Calculated properties

hexagonal LaC₈ (P6/mmm)
functional: PBEsol, harmonic
PBEsol frequency of the lowest zone-center optical mode (imaginary given as negative): 123 cm^-1
PBEsol maximum zone-center phonon frequency without the nonanalytic term: 1518 cm^-1
lowest cell-doubling zone-boundary phonon frequency from PBEsol (imaginary frequencies given as negative): -19 cm^-1
PBEsol frequency of the most unstable phonon mode (negative, or 0 if no mode is unstable): -19 cm^-1
maximum lattice vibrational frequency at the PBEsol level: 1520 cm^-1

orthorhombic K₂TeS₂ (Cmc2₁)
functional: r2SCAN+rVV10
static εr: 10.1

CuInGe2P4 (I-4)
functional: r²SCAN
net magnetic moment μ: 0.00 μB/atom

rhombohedral Zr₂CTe₂ (R-3m)
functional: r²SCAN
electron-phonon resistivity at room temperature along the direction of highest conductivity: 72.96 micro-ohm cm
resistivity anisotropy ρ_max/ρ_min: 22.86
phonon-limited resistivity at 77 K from the Ziman formula (r2SCAN): 17.87 micro-ohm cm
temperature coefficient of the phonon-limited resistivity at room temperature in r2SCAN: 0.37 % per K
electron transport lifetime τtr at room temperature (Drude model, r2SCAN): 3.8 fs
unscreened plasma frequency ωp from the r²SCAN functional: 3.47 eV

LiCaTl (P-6m2)
functional: r²SCAN
density: 5.37 g/cm^3
energy relative to the most stable decomposition products: 38 meV per atom
cohesion energy: 2.26 eV per atom
total density of states (TDOS) at EF: 0.70 per eV per atom

rhombohedral Sc₂TaWC₄ (R-3m)
functional: r²SCAN
volume per atom: 11.4 Å³ per atom

Li2IBr (Pna21)
functional: r2SCAN+rVV10
computed Eg^dir: 5.12 eV

Ru3Al2 (I4/mmm)
functional: r²SCAN
density: 8.90 g/cm^3
energy relative to the most stable decomposition products: 39 meV per atom
cohesion energy: 5.75 eV per atom
total density of states (TDOS) at EF: 0.56 per eV per atom